Simulation summary

| crystal | symmetry | system | functional | Seebeck coefficient at 600 K and a carrier concentration of 1e+18 cm⁻³ [uV/K] | Seebeck coefficient at 600 K and a carrier concentration of 1e+19 cm⁻³ [uV/K] | Seebeck coefficient at 600 K and a carrier concentration of 1e+20 cm⁻³ [uV/K] | Seebeck coefficient at 600 K and a carrier concentration of 1e+21 cm⁻³ [uV/K] |
|---|---|---|---|---|---|---|---|
| CaSO4 | P6_422 | holes | r2SCAN + spin-orbit coupling | 759 | 561 | 364 | 173 |